Simulation summary

Task: estimate the ωB97X-D3(BJ) result for the gas-phase ligand transfer Mo(allyl)Cp(CO)2 + Al(CH₃)₂Cl → MoCpCl(CO)2 + Al(CH₂CHCH₂)(CH₃)₂.
Answer: length of the new molybdenum–chlorine bond in the first reaction product 2.31 angstrom, Mayer bond order (MBO) of the newly formed Mo–Cl bond in the first product 0.99, q_Mo (Hirshfeld, product 1) 0.41 e, Al-C distance (new bond, second product) 2.00 angstrom, Al–C Mayer bond order in the second product (new bond) 1.48 and Hirshfeld partial charge q(Al) in the second product 0.49 e

Q: What does ωB97X-D3(BJ) give for the transition-state structure for vapor-phase formation of Mo(OSiH₃)Cl₄ and HCl from MoCl₅ and SiH₃OH (doublet path; second reactant: a molecular model of a lone silanol, in its smallest model; surface modeled: silica)?
A: The d(Mo–Cl) of the breaking bond is 2.62 angstrom, the Mayer bond order of the breaking Mo–Cl bond is 0.58, the d(H–O) of the breaking bond is 1.29 angstrom, the Mayer bond order of the breaking H–O bond is 0.30, the bond-forming Mo···O distance is 1.97 angstrom and the Mayer bond order of the forming Mo-O bond is 0.67.

Task: estimate the ωB97X-D3(BJ) result for the transition state of the gas-phase ligand exchange MoO2Cl2 + GeH4 → MoH(O)2Cl + GeH3Cl (singlet path).
Answer: d(Mo–Cl) of the breaking bond 2.48 angstrom, Mayer bond order of the breaking Mo–Cl bond 0.62, d(Ge–H) of the breaking bond 1.81 angstrom, Mayer bond order of the breaking Ge–H bond 0.36, bond-forming Mo···H distance 1.78 angstrom and Mayer bond order of the forming Mo-H bond 0.53

Q: What does ωB97X-D3(BJ) give for the pre-reactive complex for the protonolysis reaction MoO(CH₃O)₃Cl + CH₃OH → MoO(CH₃O)₄ + HCl in the gas phase (singlet)?
A: The length of the Mo–Cl bond that is cleaved in the reaction is 2.42 angstrom, the bond order (Mayer) of the Mo–Cl bond broken on going from reactants to products is 0.87, the length of the H–O bond that is cleaved in the reaction is 0.97 angstrom, the bond order (Mayer) of the H–O bond broken on going from reactants to products is 0.93, the Mo–O distance (bond formed in the reaction) is 2.44 angstrom and the MBO of the Mo–O bond that forms in the reaction is 0.27.